First-principles data

formula; symmetry; case; functional; remark; anisotropic component (A∥ − A_iso)/2 of the ⁹¹Zr hyperfine tensor [MHz]
m-ZrO2; -; (C_O + C_O) complex, charge -1, spin 1/2, on the O site with 4 Zr at a mean 2.21 Å and the O site with 3 Zr at a mean 2.09 Å, about C1 symmetry, nucleus: Zr with 6 O at 2.03 to 2.51 Å and 1 C at 2.26 Å, 2.26 Å from the atom with the most spin; DD-PBE0 on HSE06 geometries; "hardly checked against measurements for such a metal; this charge is never the stable one; the orbital term is left out, and may be large; the isotropic part lacks core polarization"; 3.56
HfZrO4; Pc, no. 7; Y_Zr, polar orthorhombic phase, Hf and Zr in alternate (001) planes, charge +1, spin 1, about C1 symmetry, nucleus: Zr with 7 O at 2.08 to 2.19 Å, 2.13 Å from the atom with the most spin; PBEsol on HSE06 geometries; "a lower, rearranged state exists; the isotropic part lacks core polarization"; -0.30